Simulation summary

With r²SCAN, we obtain for tetragonal NaOs2F11 in I4/mcm a Vzz at the Na nucleus of 0.33 ×10²¹ V/m², a sodium electric field gradient (EFG) asymmetry parameter of 0.01, a magnitude of e²qQ/h at the Na site of 0.826 MHz and a highest nuclear quadrupole resonance frequency of sodium of 0.413 MHz.